Relaxed structures from a DFT study of Li on Zn's site next to Sn on In's site in InGaZnO4 (P2/m)

They can include metastable forms and reference structures, such as a clean host or a free molecule. Learned potentials proposed many of the starting structures, and made any amorphous part.

A periodic cell (Ga24In23LiO96SnZn23, charge +1, net moment 1 μB), relaxed in HSE06:
168
Lattice="-6.6269 -7.6318 8.5523 -6.6422 7.5823 -8.6074 -3.3892 -9.5682 -8.6349" pbc="T T T"
O -9.99 -1.967 -14.917
O -13.344 -5.799 -12.821
O -6.684 -5.786 -12.778
O -8.353 -2.922 -12.814
O -10.006 -0.068 -12.813
O -10.022 -5.773 -12.696
O -11.667 -2.933 -12.657
O -8.307 2.837 -12.639
In -11.673 -4.84 -11.65
In -8.363 -4.814 -11.705
In -9.996 -1.966 -11.697
In -6.692 -1.965 -11.68
In -8.341 0.891 -11.68
O -11.712 -6.762 -10.692
O -6.712 -3.888 -10.676
O -8.361 -1.024 -10.673
O -8.359 -6.721 -10.575
O -10.005 -3.871 -10.564
Li -16.562 -9.555 -8.714
Zn -11.689 -6.737 -8.696
Zn -6.686 -3.862 -8.686
Zn -8.337 -1.015 -8.689
Ga -13.384 -9.614 -8.639
Ga -6.809 -9.532 -8.632
Ga -8.389 -6.709 -8.627
Zn -5.007 -6.737 -8.647
Ga -10.023 -3.87 -8.618
Ga -5.024 -1.018 -8.598
Ga -6.668 1.822 -8.589
Ga -8.327 4.596 -8.582
O -13.407 -7.725 -8.473
O -6.771 -7.674 -8.441
O -8.413 -4.839 -8.413
O -10.06 -1.993 -8.411
O -6.7 3.701 -8.37
O -9.973 -7.653 -8.329
O -11.62 -4.795 -8.322
O -4.979 -4.786 -8.317
O -6.629 -1.925 -8.29
O -8.281 0.924 -8.277
O -13.37 -9.608 -6.477
O -6.696 -9.628 -6.541
O -15.011 -6.762 -6.461
O -8.388 -6.752 -6.464
O -10.041 -3.889 -6.452
O -8.359 4.741 -6.495
O -9.943 -9.547 -6.364
O -11.6 -6.691 -6.369
O -3.4 -3.875 -6.432
O -13.252 -3.833 -6.351
O -11.689 -1.031 -6.439
O -5.044 -1.024 -6.424
O -6.697 1.831 -6.414
O -4.981 -6.669 -6.329
O -6.61 -3.823 -6.341
O -8.262 -0.972 -6.324
O -9.911 1.887 -6.3
O -4.917 4.753 -6.285
Ga -14.984 -10.545 -6.247
Ga -8.338 -10.527 -6.175
Ga -9.991 -7.665 -6.162
Ga -3.356 -7.661 -6.182
Ga -11.638 -4.81 -6.153
Zn -11.674 -10.536 -6.106
Zn -13.314 -7.684 -6.081
Zn -6.682 -7.662 -6.071
Zn -8.332 -4.808 -6.073
Ga -5.002 -4.792 -6.13
Zn -9.983 -1.955 -6.056
Ga -6.648 -1.942 -6.136
Ga -8.297 0.907 -6.129
Zn -5.009 -10.506 -5.984
Zn -3.34 -1.94 -6.039
Zn -4.985 0.912 -6.042
Zn -6.634 3.774 -6.045
O -8.333 -10.533 -4.236
O -9.999 -7.674 -4.221
O -11.649 -4.819 -4.21
O -5.01 -4.79 -4.188
O -13.287 -1.956 -4.185
O -6.659 -1.945 -4.188
O -8.317 0.911 -4.182
O -9.99 -13.492 -4.091
O -11.631 -10.541 -4.116
O -13.283 -7.67 -4.099
O -6.662 -7.671 -4.093
O -8.307 -4.793 -4.086
O -9.976 -1.924 -4.067
O -3.3 -1.902 -4.041
O -4.946 0.934 -4.045
In -11.668 -12.442 -3.112
In -8.347 -12.432 -3.11
In -10 -9.577 -3.116
In -6.686 -9.567 -3.053
In -11.646 -6.728 -3.091
In -8.332 -6.713 -3.1
In -5.01 -6.707 -3.098
In -13.286 -3.876 -3.083
In -9.982 -3.856 -3.09
In -6.665 -3.85 -3.075
In -3.349 -3.832 -3.059
In -8.314 -0.995 -3.074
In -4.999 -0.987 -3.07
In -9.952 1.861 -3.073
In -6.641 1.876 -3.063
In -11.638 -1.002 -3.031
In -3.326 1.898 -3.041
O -11.617 -14.411 -2.12
O -6.724 -11.497 -2.078
O -8.365 -8.632 -2.095
O -10.002 -5.776 -2.094
O -3.37 -5.753 -2.072
O -11.657 -2.925 -2.07
O -5.015 -2.895 -2.065
O -6.665 -0.041 -2.07
O -8.443 -14.387 -2.004
O -9.995 -11.503 -2.012
O -11.646 -8.641 -1.986
O -5.015 -8.605 -1.96
O -13.301 -5.78 -1.974
O -6.662 -5.761 -1.967
O -8.316 -2.897 -1.96
O -9.976 -0.03 -1.966
O -1.67 -2.84 -1.887
O -3.298 -0.012 -1.917
Zn -6.69 -11.468 -0.084
Zn -8.334 -8.618 -0.112
Zn -9.976 -5.761 -0.115
Zn -3.35 -5.772 -0.095
Zn -11.62 -2.88 -0.083
Zn -5.001 -2.89 -0.086
Zn -6.673 -0.019 -0.084
Ga -8.386 -14.358 -0.003
Ga -10.006 -11.503 -0.049
Ga -5.028 -8.613 -0.019
Ga -6.673 -5.759 -0.029
Ga -8.327 -2.9 -0.019
O -8.399 -12.474 0.138
O -1.76 -1.017 0.128
O -10.039 -9.622 0.158
O -11.682 -6.767 0.172
O -5.064 -6.735 0.192
O -6.715 -3.876 0.181
O -8.371 -1.019 0.186
O -9.957 -15.267 0.309
O -6.629 -9.526 0.295
O -8.272 -6.684 0.293
O -9.914 -3.833 0.305
O -3.307 -3.838 0.326
O -11.563 -0.97 0.314
O -4.962 -0.948 0.309
O -6.681 -5.763 2.13
O -8.329 -2.912 2.165
O -8.251 -8.56 2.29
O -9.889 -5.726 2.281
O -4.922 -2.841 2.279
Ga -8.274 -6.681 2.424
Ga -9.929 -3.839 2.448
Zn -8.323 -12.416 2.53
Ga -6.639 -9.536 2.465
Zn -4.987 -6.682 2.527
Zn -6.636 -3.838 2.522
Ga -3.313 -3.814 2.475
O -8.21 -6.631 4.417
O -5.041 -6.619 4.548
In -8.284 -8.589 5.499
Sn -6.631 -5.748 5.558
O -6.678 -7.559 6.53

A periodic cell (Ga24In23LiO96SnZn23, charge +2, net moment 2 μB), relaxed in HSE06:
168
Lattice="-6.6269 -7.6318 8.5523 -6.6422 7.5823 -8.6074 -3.3892 -9.5682 -8.6349" pbc="T T T"
O -10.005 -1.878 -15.004
O -13.325 -5.793 -12.856
O -6.696 -5.777 -12.794
O -8.394 -2.894 -12.826
O -10.021 -5.774 -12.702
O -11.637 -2.908 -12.663
O -10.008 -0.063 -12.688
O -8.308 2.797 -12.668
In -11.674 -4.842 -11.677
In -8.36 -4.816 -11.723
In -6.696 -1.958 -11.699
In -9.999 -1.988 -11.595
In -8.321 0.905 -11.586
O -11.712 -6.768 -10.704
O -6.724 -3.875 -10.69
O -8.365 -6.718 -10.574
O -10.007 -3.898 -10.554
O -8.342 -1.03 -10.644
Ga -14.92 -6.723 -8.7
Zn -11.665 -6.727 -8.716
Zn -5.095 -6.683 -8.684
Zn -6.694 -3.852 -8.706
Zn -8.328 -1.02 -8.659
Ga -13.391 -9.626 -8.618
Ga -6.816 -9.539 -8.627
Ga -8.396 -6.706 -8.633
Ga -10.021 -3.877 -8.608
Ga -5.026 -1.012 -8.599
Ga -6.66 1.826 -8.572
Ga -8.317 4.599 -8.615
O -13.371 -7.734 -8.463
O -6.788 -7.678 -8.419
O -8.408 -4.839 -8.399
O -10.056 -2 -8.429
O -6.692 3.708 -8.388
O -9.975 -7.645 -8.319
O -11.624 -4.794 -8.313
O -4.98 -4.768 -8.301
O -6.621 -1.931 -8.271
O -8.274 0.924 -8.284
O -15.128 -6.836 -6.589
O -13.375 -9.602 -6.475
O -6.696 -9.628 -6.548
O -11.68 -1.035 -6.482
O -8.341 4.769 -6.514
O -9.954 -9.544 -6.375
O -8.39 -6.752 -6.449
O -11.617 -6.684 -6.351
O -4.913 -6.711 -6.418
O -10.044 -3.881 -6.442
O -3.395 -3.879 -6.437
O -5.043 -1.021 -6.413
O -6.701 1.838 -6.417
O -13.258 -3.843 -6.321
O -6.603 -3.833 -6.325
O -8.267 -0.976 -6.318
O -9.907 1.896 -6.318
O -4.928 4.769 -6.287
Ga -14.997 -10.527 -6.246
Ga -8.345 -10.523 -6.186
Ga -9.999 -7.662 -6.161
Zn -11.675 -10.535 -6.096
Zn -13.336 -7.677 -6.097
Zn -6.682 -7.665 -6.08
Ga -11.64 -4.805 -6.147
Zn -8.329 -4.809 -6.077
Ga -4.993 -4.799 -6.146
Zn -9.983 -1.95 -6.069
Ga -6.641 -1.948 -6.137
Ga -8.297 0.908 -6.128
Zn -5.004 -10.486 -5.987
Zn -3.338 -1.937 -6.046
Zn -4.984 0.915 -6.035
Zn -6.638 3.781 -6.048
Ga -3.379 -7.664 -5.92
O -8.329 -10.508 -4.249
O -10.006 -7.671 -4.22
O -11.641 -4.799 -4.191
O -5.006 -4.833 -4.202
O -13.193 -1.922 -4.194
O -6.672 -1.945 -4.187
O -8.318 0.897 -4.178
O -9.991 -13.396 -4.117
O -11.637 -10.527 -4.114
O -13.319 -7.646 -4.115
O -6.634 -7.648 -4.101
O -8.317 -4.782 -4.088
O -10.048 -1.882 -4.054
O -11.595 0.818 -4.075
O -3.299 -1.919 -4.046
O -4.952 0.929 -4.039
In -11.664 -12.442 -3.116
In -8.348 -12.419 -3.149
In -10.001 -9.575 -3.109
In -6.685 -9.558 -3.079
In -11.647 -6.73 -3.1
In -8.338 -6.71 -3.114
In -13.291 -3.879 -3.112
In -9.979 -3.861 -3.073
In -6.665 -3.85 -3.091
In -3.351 -3.844 -3.085
Sn -11.639 -0.996 -3.051
In -8.307 -0.994 -3.067
In -4.995 -0.989 -3.066
In -9.945 1.868 -3.108
In -6.634 1.877 -3.061
In -5.034 -6.693 -3.001
In -3.321 1.898 -3.047
O -11.679 -14.375 -2.108
O -6.717 -11.489 -2.107
O -8.358 -8.622 -2.105
O -10.008 -5.773 -2.09
O -5.018 -2.907 -2.078
O -11.663 -2.83 -2.091
O -6.67 -0.041 -2.066
O -8.335 -14.343 -2.027
O -9.986 -11.487 -1.996
O -11.658 -8.633 -1.991
O -13.282 -5.759 -1.968
O -6.688 -5.746 -1.955
O -3.368 -5.731 -2.041
O -8.332 -2.887 -1.974
O -10.06 -0.083 -1.972
O -5.031 -8.609 -1.932
O -1.656 -2.861 -1.928
O -3.291 -0.025 -1.903
Ga -10.001 -11.486 -0.053
Zn -6.671 -11.454 -0.126
Zn -8.334 -8.612 -0.123
Zn -9.976 -5.766 -0.103
Zn -3.35 -5.759 -0.059
Zn -11.625 -2.877 -0.07
Zn -5.008 -2.889 -0.093
Li -13.179 -0.1 -0.113
Zn -6.677 -0.014 -0.077
O -9.924 -15.276 -0.042
Ga -5.031 -8.61 0.007
Ga -6.688 -5.75 -0.01
Ga -8.338 -2.895 -0.015
O -1.754 -1.02 0.105
O -8.377 -12.455 0.164
O -10.038 -9.609 0.162
O -11.684 -6.769 0.175
O -5.074 -6.723 0.186
O -6.725 -3.871 0.181
O -8.382 -1.01 0.158
O -6.637 -9.534 0.302
O -8.273 -6.689 0.308
O -9.931 -3.828 0.275
O -3.297 -3.818 0.32
O -11.572 -0.972 0.338
O -4.971 -0.947 0.304
O -8.348 -2.9 2.132
O -6.688 -5.764 2.163
O -8.243 -8.576 2.296
O -9.898 -5.715 2.259
O -4.919 -2.833 2.259
Ga -6.634 -9.542 2.423
Ga -8.289 -6.69 2.446
Ga -9.94 -3.832 2.446
Ga -3.304 -3.792 2.446
Zn -8.331 -12.441 2.496
Zn -4.985 -6.682 2.513
Zn -6.645 -3.821 2.526
O -8.289 -6.693 4.408
In -8.287 -8.591 5.483
In -6.634 -5.742 5.51
O -6.592 -7.701 6.515

A periodic cell (Ga24In23LiO96SnZn23, charge +1, net moment 1 μB), relaxed in HSE06:
168
Lattice="-6.6269 -7.6318 8.5523 -6.6422 7.5823 -8.6074 -3.3892 -9.5682 -8.6349" pbc="T T T"
O -9.969 -1.863 -14.96
O -13.357 -5.818 -12.838
O -6.695 -5.785 -12.788
O -8.376 -2.908 -12.818
O -10.001 -5.788 -12.689
O -11.635 -2.909 -12.716
O -10.005 -0.047 -12.68
O -8.31 2.783 -12.675
In -11.678 -4.838 -11.733
In -8.358 -4.824 -11.706
In -6.7 -1.963 -11.693
In -10.009 -1.997 -11.637
In -8.323 0.904 -11.577
O -11.713 -6.759 -10.71
O -6.722 -3.881 -10.678
O -8.353 -1.039 -10.651
O -8.359 -6.728 -10.562
O -10.015 -3.897 -10.564
Ga -14.927 -6.735 -8.688
Zn -11.661 -6.73 -8.725
Zn -5.098 -6.705 -8.677
Zn -6.694 -3.86 -8.695
Zn -8.332 -1.018 -8.669
Ga -13.394 -9.633 -8.62
Ga -8.376 -6.737 -8.621
Ga -10.02 -3.886 -8.624
Ga -5.03 -1.005 -8.595
Ga -6.674 1.857 -8.568
O -13.368 -7.739 -8.467
O -6.771 -7.717 -8.409
O -8.41 -4.853 -8.404
O -10.056 -2.007 -8.424
O -6.715 3.738 -8.395
O -9.976 -7.652 -8.317
O -11.624 -4.797 -8.31
O -4.981 -4.781 -8.295
O -6.625 -1.932 -8.274
O -8.276 0.924 -8.293
O -15.118 -6.829 -6.588
O -13.37 -9.604 -6.475
O -6.752 -9.599 -6.451
O -8.394 -6.75 -6.453
O -11.682 -1.036 -6.486
O -9.967 -9.549 -6.375
O -4.907 -6.71 -6.407
O -10.043 -3.884 -6.439
O -3.394 -3.877 -6.443
O -5.042 -1.022 -6.424
O -6.703 1.833 -6.429
O -8.341 4.692 -6.412
O -11.618 -6.686 -6.348
O -13.257 -3.842 -6.321
O -6.603 -3.833 -6.327
O -8.267 -0.976 -6.321
O -9.915 1.884 -6.331
O -4.926 4.766 -6.282
Ga -14.996 -10.526 -6.246
Ga -8.351 -10.522 -6.178
Ga -10 -7.667 -6.164
Ga -11.64 -4.806 -6.15
Zn -11.677 -10.539 -6.089
Zn -5.017 -10.501 -6.136
Zn -13.335 -7.681 -6.095
Zn -6.685 -7.67 -6.076
Zn -8.332 -4.812 -6.078
Ga -4.991 -4.803 -6.141
Zn -9.985 -1.952 -6.082
Ga -6.642 -1.946 -6.139
Ga -8.301 0.91 -6.133
Zn -3.336 -1.935 -6.037
Zn -4.988 0.917 -6.039
Zn -6.64 3.776 -6.04
Ga -3.37 -7.659 -5.913
O -8.363 -10.525 -4.229
O -10.007 -7.673 -4.22
O -11.644 -4.8 -4.192
O -5.004 -4.827 -4.2
O -13.197 -1.921 -4.198
O -6.671 -1.943 -4.192
O -8.32 0.898 -4.181
O -9.999 -13.405 -4.113
O -11.641 -10.534 -4.105
O -13.319 -7.651 -4.111
O -6.635 -7.626 -4.09
O -8.317 -4.781 -4.087
O -10.045 -1.883 -4.063
O -11.588 0.818 -4.084
O -4.967 0.933 -4.051
O -3.299 -1.918 -4.048
In -11.667 -12.451 -3.108
In -8.356 -12.427 -3.136
In -10.003 -9.579 -3.098
In -6.68 -9.566 -3.131
In -11.65 -6.73 -3.101
In -8.337 -6.711 -3.106
In -13.301 -3.877 -3.109
In -9.981 -3.861 -3.077
In -6.663 -3.847 -3.091
In -3.344 -3.839 -3.074
Sn -11.641 -0.997 -3.064
In -8.307 -0.993 -3.07
In -4.99 -0.982 -3.06
In -9.948 1.864 -3.096
In -6.634 1.875 -3.051
In -5.033 -6.69 -2.99
In -1.671 -0.964 -3.003
In -3.326 1.883 -3.041
O -11.681 -14.382 -2.105
O -6.708 -11.487 -2.123
O -8.348 -8.629 -2.11
O -10.009 -5.774 -2.091
O -5.023 -2.906 -2.077
O -11.659 -2.83 -2.097
O -6.676 -0.044 -2.063
O -8.347 -14.352 -2.015
O -9.995 -11.496 -1.985
O -11.66 -8.631 -1.988
O -13.281 -5.758 -1.968
O -6.689 -5.738 -1.951
O -3.37 -5.727 -2.033
O -8.334 -2.888 -1.978
O -10.058 -0.088 -1.976
O -5.03 -8.618 -1.944
O -1.661 -2.883 -1.95
O -3.324 -0.017 -1.929
Zn -6.667 -11.456 -0.147
Zn -8.33 -8.615 -0.127
Zn -9.979 -5.763 -0.1
Zn -11.64 -2.876 -0.07
Zn -4.996 -2.88 -0.086
Li -13.268 -0.162 -0.119
Zn -6.647 -0.027 -0.07
O -9.928 -15.296 -0.035
Ga -10.004 -11.49 -0.045
Ga -5.03 -8.613 -0.008
Ga -6.688 -5.748 -0.007
Zn -3.343 -5.726 -0.05
Ga -8.339 -2.895 -0.017
Ga -1.682 -2.856 0.014
Ga -3.317 -0.043 0.022
O -8.374 -12.458 0.159
O -10.042 -9.609 0.154
O -11.693 -6.758 0.171
O -5.073 -6.723 0.176
O -6.725 -3.867 0.183
O -8.377 -1.012 0.153
O -1.73 -1.006 0.216
O -6.632 -9.54 0.297
O -8.275 -6.688 0.3
O -9.935 -3.825 0.27
O -3.282 -3.789 0.324
O -11.576 -0.972 0.338
O -4.939 -0.945 0.311
O -8.351 -2.903 2.136
O -6.691 -5.766 2.16
O -8.243 -8.578 2.274
O -9.897 -5.716 2.256
O -4.926 -2.839 2.274
Ga -6.635 -9.543 2.427
Zn -8.327 -12.439 2.496
Ga -8.29 -6.695 2.455
Zn -4.986 -6.686 2.509
Ga -9.943 -3.833 2.453
Zn -6.645 -3.821 2.529
Ga -3.305 -3.802 2.454
O -8.29 -6.706 4.408
In -6.637 -5.751 5.509
O -6.575 -7.696 6.5

A periodic cell (Ga24In23LiO96SnZn23), relaxed in HSE06:
168
Lattice="-6.6269 -7.6318 8.5523 -6.6422 7.5823 -8.6074 -3.3892 -9.5682 -8.6349" pbc="T T T"
O -9.957 -1.951 -14.85
O -13.37 -5.817 -12.811
O -6.683 -5.793 -12.775
O -8.33 -2.937 -12.808
O -10.003 -0.044 -12.81
O -10.001 -5.784 -12.688
O -11.67 -2.932 -12.712
O -8.309 2.821 -12.655
In -10.004 -1.972 -11.758
In -11.676 -4.833 -11.707
In -8.36 -4.82 -11.692
In -6.694 -1.968 -11.676
In -8.344 0.891 -11.675
O -11.712 -6.75 -10.702
O -6.707 -3.892 -10.667
O -8.374 -1.032 -10.686
O -8.353 -6.728 -10.568
O -10.012 -3.868 -10.58
Zn -11.685 -6.737 -8.71
Zn -6.688 -3.867 -8.679
Zn -8.343 -1.01 -8.705
Ga -13.387 -9.618 -8.643
Ga -6.7 -9.601 -8.612
Zn -5.014 -6.755 -8.645
Ga -8.369 -6.737 -8.62
Ga -10.023 -3.876 -8.64
Ga -5.029 -1.008 -8.597
Ga -6.682 1.855 -8.588
O -13.405 -7.727 -8.485
O -6.756 -7.709 -8.439
O -8.415 -4.851 -8.423
O -10.062 -1.996 -8.411
O -6.721 3.734 -8.38
O -9.973 -7.656 -8.332
O -11.619 -4.796 -8.323
O -4.981 -4.795 -8.313
O -6.634 -1.923 -8.297
O -8.283 0.926 -8.289
O -13.363 -9.607 -6.482
O -15.005 -6.761 -6.474
O -8.393 -6.745 -6.47
O -10.041 -3.889 -6.453
O -6.756 -9.592 -6.449
O -9.958 -9.548 -6.367
O -11.602 -6.69 -6.371
O -3.4 -3.872 -6.442
O -13.252 -3.83 -6.357
O -11.692 -1.03 -6.441
O -5.044 -1.023 -6.437
O -6.699 1.831 -6.43
O -8.354 4.677 -6.406
O -4.978 -6.668 -6.322
O -6.611 -3.82 -6.346
O -8.263 -0.969 -6.33
O -9.918 1.88 -6.318
O -4.914 4.752 -6.283
Ga -14.98 -10.543 -6.25
Ga -8.346 -10.521 -6.169
Ga -9.992 -7.667 -6.167
Ga -3.351 -7.662 -6.184
Ga -11.639 -4.808 -6.162
Zn -11.676 -10.538 -6.102
Zn -5.021 -10.511 -6.134
Zn -13.313 -7.684 -6.083
Zn -6.686 -7.662 -6.067
Zn -8.335 -4.808 -6.077
Ga -5.001 -4.794 -6.132
Zn -9.985 -1.954 -6.071
Ga -6.65 -1.938 -6.141
Ga -8.3 0.912 -6.139
Zn -3.339 -1.936 -6.034
Zn -4.989 0.917 -6.049
Zn -6.638 3.774 -6.044
O -8.366 -10.545 -4.22
O -10.001 -7.673 -4.223
O -11.652 -4.817 -4.216
O -5.009 -4.782 -4.19
O -13.296 -1.951 -4.189
O -6.659 -1.94 -4.196
O -8.319 0.914 -4.19
O -9.996 -13.494 -4.093
O -11.634 -10.544 -4.11
O -13.284 -7.673 -4.1
O -6.663 -7.645 -4.083
O -8.307 -4.789 -4.089
O -9.974 -1.921 -4.078
O -4.959 0.939 -4.059
O -3.3 -1.9 -4.048
In -11.671 -12.449 -3.109
In -8.353 -12.435 -3.102
In -10.002 -9.578 -3.107
In -6.681 -9.571 -3.104
In -11.65 -6.725 -3.096
In -8.333 -6.711 -3.095
In -5.008 -6.701 -3.09
In -13.297 -3.874 -3.085
In -9.985 -3.853 -3.097
In -6.662 -3.844 -3.079
In -3.341 -3.828 -3.057
In -8.314 -0.992 -3.08
In -4.992 -0.979 -3.066
In -9.954 1.862 -3.069
In -6.641 1.876 -3.059
In -11.641 -1 -3.047
In -1.664 -0.966 -2.992
In -3.328 1.885 -3.037
O -11.616 -14.416 -2.122
O -6.717 -11.493 -2.095
O -8.358 -8.636 -2.102
O -10.005 -5.773 -2.097
O -3.372 -5.746 -2.066
O -11.655 -2.922 -2.08
O -5.019 -2.892 -2.068
O -6.669 -0.041 -2.072
O -8.452 -14.391 -2.002
O -10.004 -11.509 -2.004
O -11.648 -8.637 -1.986
O -5.012 -8.612 -1.978
O -13.3 -5.779 -1.978
O -6.664 -5.749 -1.965
O -8.318 -2.895 -1.967
O -9.976 -0.032 -1.973
O -1.676 -2.872 -1.92
O -3.32 -0.006 -1.941
Zn -6.687 -11.467 -0.106
Zn -8.329 -8.619 -0.119
Zn -9.98 -5.756 -0.115
Zn -3.342 -5.734 -0.086
Zn -11.636 -2.877 -0.087
Zn -4.988 -2.878 -0.083
Zn -6.643 -0.028 -0.08
Ga -8.393 -14.369 -0.004
Ga -10.01 -11.505 -0.045
Ga -5.027 -8.613 -0.044
Ga -6.672 -5.754 -0.029
Ga -8.328 -2.896 -0.026
Ga -1.688 -2.855 0.032
O -8.398 -12.477 0.13
O -10.042 -9.62 0.148
O -11.691 -6.755 0.165
O -5.061 -6.733 0.179
O -6.714 -3.868 0.18
O -8.366 -1.018 0.176
O -1.733 -1.002 0.232
O -9.962 -15.28 0.314
O -6.623 -9.527 0.285
O -8.274 -6.68 0.282
O -9.917 -3.827 0.296
O -3.29 -3.803 0.327
O -11.568 -0.968 0.315
O -4.932 -0.943 0.311
O -6.684 -5.762 2.122
O -8.332 -2.913 2.166
O -8.252 -8.559 2.265
O -9.888 -5.725 2.271
O -4.928 -2.842 2.29
Ga -8.276 -6.682 2.429
Zn -8.321 -12.417 2.522
Ga -6.641 -9.534 2.467
Zn -4.988 -6.684 2.518
Ga -9.931 -3.838 2.451
Zn -6.634 -3.835 2.519
Ga -3.312 -3.816 2.474
O -8.21 -6.636 4.41
O -5.035 -6.613 4.535
Sn -6.632 -5.752 5.547
O -6.66 -7.553 6.511
Li -6.629 -7.627 8.519
